Computed values

According to r²SCAN, CoRuPd (R-3m) (remark: the magnetic order is undecided) has a largest site-resolved magnetic moment of 1.89 Bohr magnetons, a magnetization of 0.00 T, a magnitude of the spin polarisation P at the Fermi energy of 0.00 % and an energy change from FM to the most stable non-FM ordering of -4 meV per magnetic atom. According to r²SCAN, Li3Nb6O11 (P-3m1) (remark: the magnetic order is undecided) has a largest site-resolved magnetic moment of 0.17 Bohr magnetons, a magnetization of 0.15 T, a magnitude of the spin polarisation P at the Fermi energy of 95 % and an energy change from FM to the most stable non-FM ordering of 0.0 meV per magnetic atom.